1. LaYO3(100) with an InGaAs2(100) [zincblende (110)] overlayer, fit 2: r²SCAN+rVV10 with HSE06 band edges valence offset (film less substrate) 2.77 eV, conduction offset (film less substrate) -3.03 eV
2. Ag2O(100) with a BaTe(100) overlayer: r²SCAN+rVV10 with HSE06 band edges valence offset (film less substrate) 0.766 eV, conduction offset (film less substrate) 1.78 eV
3. Fm-3m Ar(110) on Pm-3m ScF3(110), fit 2: r²SCAN+rVV10 with HSE06 band edges valence offset (film less substrate) 2.08 eV, conduction offset (film less substrate) 3.70 eV
4. InGaO3(11-20) with a TiCoSb(110) overlayer: r²SCAN+rVV10 with HSE06 band edges valence offset (film less substrate) 2.76 eV, conduction offset (film less substrate) 0.859 eV
5. SrTiO3(100) with a LaOF(001) overlayer: r²SCAN+rVV10 with HSE06 band edges valence offset (film less substrate) 0.635 eV, conduction offset (film less substrate) 3.69 eV
6. CaF2(110) with a PbSe(110) overlayer: r²SCAN+rVV10 with HSE06 band edges valence offset (film less substrate) 5.13 eV, conduction offset (film less substrate) -4.05 eV
7. Si(110) with an AgAlS2(101) overlayer: r²SCAN+rVV10 with HSE06 band edges valence offset (film less substrate) -1.22 eV, conduction offset (film less substrate) 0.855 eV
8. BaSnO3(110) with a CsGeI3(11-20) overlayer: r²SCAN+rVV10 with HSE06 band edges valence offset (film less substrate) 2.12 eV, conduction offset (film less substrate) 0.600 eV
9. CuGaS2(110) with a LiI(110) overlayer: r²SCAN+rVV10 with HSE06 band edges valence offset (film less substrate) -1.29 eV, conduction offset (film less substrate) 1.49 eV
10. Pb2ZrTiO6(100) [perovskite (110)] with a Rb2Se(110) overlayer: r²SCAN+rVV10 with HSE06 band edges valence offset (film less substrate) 0.857 eV
11. PtS(100) with a BaS3(100) overlayer, fit 3: r²SCAN+rVV10 with HSE06 band edges valence offset (film less substrate) -1.04 eV, conduction offset (film less substrate) -0.155 eV
12. Pnma TcP3(100) on P63mc ZnO(10-10): r²SCAN+rVV10 with HSE06 band edges valence offset (film less substrate) 2.02 eV, conduction offset (film less substrate) 0.452 eV
13. SiC(110) (F-43m) with a Gd2O3(110) overlayer: r²SCAN+rVV10 with HSE06 band edges (remark: 4f levels left out) valence offset (film less substrate) -1.81 eV, conduction offset (film less substrate) 1.36 eV
14. Pm-3m SrZrO3(110) on P42/mnm MgF2(110), fit 3: r²SCAN+rVV10 with HSE06 band edges valence offset (film less substrate) 3.08 eV, conduction offset (film less substrate) -1.70 eV
15. In2S3(001) with a MgIn2S4(100) overlayer: r²SCAN+rVV10 with HSE06 band edges valence offset (film less substrate) -0.531 eV, conduction offset (film less substrate) 0.264 eV
16. P63/mmc Na3Sb(0001) on P63/mmc WSe2(0001): r²SCAN+rVV10 with HSE06 band edges valence offset (film less substrate) 1.14 eV, conduction offset (film less substrate) 0.611 eV